{"formula": "monoclinic InSe", "sg": "C2/m", "case": "holes", "xc": "HSE06 + spin-orbit coupling", "S at carrier concentration 1e+18 cm⁻³ and T = 900 K [μV/K]": 612, "S at carrier concentration 1e+19 cm⁻³ and T = 900 K [μV/K]": 415, "S at carrier concentration 1e+20 cm⁻³ and T = 900 K [μV/K]": 230, "S at carrier concentration 1e+21 cm⁻³ and T = 900 K [μV/K]": 93}
{"formula": "Cu2MgRh4S8", "sg": "R-3m", "case": "electrons", "xc": "r²SCAN + spin-orbit coupling", "remark": "The undoped crystal's own electrons and holes change the coefficient by 10 μV/K or more up to 10¹⁸ per cm³ at 300 K, up to 10¹⁹ at 600 K and up to 10²⁰ at 900 K, and the second set's often at heavier doping and lower temperature too. Those values hang on the gap, and on giving electrons and holes the same relaxation time. r2SCAN usually makes a gap too narrow. HSE06 gives these bands a gap of 0.98 eV", "S at carrier concentration 1e+18 cm⁻³ and T = 900 K [μV/K]": -175, "S at carrier concentration 1e+19 cm⁻³ and T = 900 K [μV/K]": -184, "S at carrier concentration 1e+20 cm⁻³ and T = 900 K [μV/K]": -216, "S at carrier concentration 1e+21 cm⁻³ and T = 900 K [μV/K]": -107}
{"formula": "CrB-type ZrPt", "xc": "r2SCAN", "remark": "has imaginary modes", "lowest phonon frequency ω_min (imaginary shown as negative) [cm^-1]": -19, "high-frequency edge of the phonon DOS [cm^-1]": 224}
{"formula": "NiP", "sg": "Pbca", "xc": "HSE06 + spin-orbit coupling", "intrinsic σ/τ at room temperature [×10¹⁸ per Ω m s]": 150, "intrinsic σ/τ at 600 K [×10¹⁸ per Ω m s]": 150, "intrinsic σ/τ at 900 K [×10¹⁸ per Ω m s]": 160}
{"formula": "hafnium disulfide", "sg": "P21/m, No. 11", "xc": "r2SCAN", "cohesive energy with SOC [eV atom⁻¹]": 5.68}
{"formula": "half-Heusler VCoSn", "sg": "F-43m, No. 216", "xc": "r2SCAN", "Fröhlich α (electrons)": 0.191, "polaron binding energy for electrons [meV]": 7.7, "electron polaron mass [m0]": 0.52, "Fröhlich polaron coupling constant for holes": 0.318, "stabilisation energy of the hole polaron [meV]": 13, "polaron mass for holes [m0]": 1.7}
{"formula": "La3(TeO6)(BO3)", "sg": "P63, No. 173", "case": "mobile electrons", "xc": "r²SCAN + spin-orbit coupling", "S at carrier concentration 1e+18 cm⁻³ and T = 300 K [μV/K]": -519, "S at carrier concentration 1e+19 cm⁻³ and T = 300 K [μV/K]": -323, "S at carrier concentration 1e+20 cm⁻³ and T = 300 K [μV/K]": -146, "S at carrier concentration 1e+21 cm⁻³ and T = 300 K [μV/K]": -50}
{"formula": "La2Ag2O2SeS", "sg": "P4mm, No. 99", "case": "hole transport", "xc": "HSE06 + spin-orbit coupling", "peak τ-scaled power factor σS²/τ at room temperature [×10¹⁰ W/(m K² s)]": 6.4, "peak τ-scaled power factor σS²/τ at 600 K [×10¹⁰ W/(m K² s)]": 18, "peak τ-scaled power factor σS²/τ at 900 K [×10¹⁰ W/(m K² s)]": 29}
{"formula": "zirconium nitride iodide", "sg": "R-3m, No. 166", "xc": "r²SCAN+rVV10 and r²SCAN", "wavenumber ν̃ of the most intense IR line [cm^-1]": 438, "IR intensity of the most intense mode [km/mol]": 2561, "sum of IR intensities [km/mol]": 3050, "highest LO frequency of the IR-active modes [cm^-1]": 666}
{"formula": "Bi2PdO4", "sg": "P4/ncc, No. 130", "case": "evaluated at temperature T = 600 K", "xc": "r2SCAN", "median mean free path (MFP) of heat-conducting phonons [nm]": 26, "median group speed of heat-conducting phonon modes [km/s]": 1.6, "κ-weighted median phonon relaxation time [ps]": 13}
{"formula": "RuSi2", "sg": "Cmce, No. 64", "case": "mobile electrons", "xc": "r²SCAN + spin-orbit coupling", "remark": "The undoped crystal's own electrons and holes change the coefficient by 10 μV/K or more up to 10¹⁸ per cm³ at 600 K and up to 10¹⁹ at 900 K, and the second set's often at heavier doping and lower temperature too. Those values, of which some even have their sign reversed, hang on the gap, and on giving electrons and holes the same relaxation time. HSE06 gives these bands a gap of 1.13 eV", "S at carrier concentration 1e+18 cm⁻³ and T = 600 K [μV/K]": -756, "S at carrier concentration 1e+19 cm⁻³ and T = 600 K [μV/K]": -569, "S at carrier concentration 1e+20 cm⁻³ and T = 600 K [μV/K]": -373, "S at carrier concentration 1e+21 cm⁻³ and T = 600 K [μV/K]": -189}
{"formula": "ordered BeSn0.5Ge0.5As2", "sg": "I-4, No. 82", "case": "evaluated at temperature T = 600 K", "xc": "r2SCAN", "cubic anharmonic force as a percentage of the harmonic force at classical thermal displacements": 22, "four-phonon percentage of the total scattering rate of heat-carrying phonons": 12, "percent of lattice heat conduction due to interband phonon tunneling": 1}